Calculated properties

thermal ALD of W on W(110) from WOF4, then Zn(C2H5)2, doses: 10 Pa for 2 s then 100 Pa for 10 s, with 5 s purges
functional: a mean-field microkinetic model on optB88-vdW//rev-vdW-DF2 (worse than guessing on published processes)
remark: this model missed its lab check; saturation is unsure, as dense layers rebuild the surface; no growth of W, with solid C favoured; that may be false, as this functional puts deposition too far uphill
net W growth per cycle at 100 °C: 0.010 atoms/nm²
net W growth per cycle at 300 °C: 0.00 atoms/nm²
net W growth per cycle at 400 °C: 0.00 atoms/nm²